Computed values

Formula  Space group  System  Theory  Work function [eV]
TiTaC2 (100) surface  P4/mmm  terminated by a half layer of TaC over TiC  DFT-r2SCAN  3.61